Computed values

Q: What does r2SCAN+rVV10 give for TlSrBiTeO6 (No. 216)?
A: The density ρ is 8.05 g/cc and the crystal binding energy relative to isolated atoms is 4.24 eV/atom.

Task: estimate the DFT-r2SCAN result for Sc2Fe3Co (Cmcm).
Answer: G-modulus 73 GPa and elastic modulus (E) 184 GPa

Q: What does DFT-r2SCAN give for the magnesium palladium antimonide Mg3Pd4Sb (No. 229)?
A: The G-modulus is 34 GPa and the elastic modulus (E) is 94 GPa.

Q: What does DFT-r2SCAN give for the (213) face of SrCu2Al2 intermetallic (No. 139)?
A: The γ_surf is 1.12 J m⁻².

Q: What does PBE0 give for ZrMo4C4 (C2/m)?
A: The density ρ is 8.20 g/cc and the formation energy with respect to competing phases is 147 meV/atom.

Task: estimate the DFT-r2SCAN result for VAsO4 (No. 198).
Answer: enthalpy of formation -1.98 eV/atom

Task: estimate the DFT-r2SCAN result for Ti2Mn2GeAs (No. 26).
Answer: maximum magnetic moment on an individual atom 3.13 Bohr magnetons, μ0M 0.63 T, unsigned degree of spin polarisation at EF 49 % and lowest energy among non-FM spin configurations, referenced to FM 45 meV per magnetic atom

Task: estimate the DFT-r2SCAN result for the iridium silicide Ir3Si (No. 127).
Answer: enthalpy of formation -0.39 eV/atom
Experimentally, Ir3Si (I4/mcm) has a formation enthalpy of -36.7 kcal/mol (298 K).

Q: What does r2SCAN+rVV10 give for AcCu intermetallic (No. 194)?
A: The V/N is 29.9 Å^3/atom.

Q: What does DFT-HSE06 give for the mercury zinc sulfide Hg5Zn3S8 (No. 119)?
A: The calculated minimum direct band gap is 1.24 eV.

Q: What does r2SCAN+U+rVV10 give for the copper gallium oxide Cu6GaO8 (No. 71)?
A: The enthalpy of formation is -0.90 eV/atom.

Task: estimate the DFT-HSE06 result for the aluminum tantalum oxide AlTaO4 (No. 60).
Answer: calculated minimum direct band gap 5.03 eV

Q: What does DFT-HSE06 give for Li2MgSiTe4 (No. 31)?
A: The calculated minimum direct band gap is 2.44 eV, the calculated Eg (with SOC) is 2.08 eV, the density ρ is 3.93 g/cc and the formation energy with respect to competing phases is 3 meV/atom.

Task: estimate the DFT-PBEsol result for the uranium hafnium carbide UHf3C4 (No. 129).
Answer: V/N 12.8 Å^3/atom

Task: estimate the r2SCANh result for Zn24Se6S17 (No. 6).
Answer: enthalpy of formation -0.93 eV/atom

Task: estimate the DFT-r2SCAN result for Ca2YB2N4Cl (No. 164).
Answer: high-frequency dielectric constant ε∞ (r2SCAN) 3.69